First-principles data

crystal, symmetry, method, computed lowest direct bandgap [eV], computed E_gap with SO coupling [eV], computed min. direct gap (incl. SOC) [eV]
B₂MgO₇U, No. 57, DFT-HSE06, 4.38, 4.06, 4.07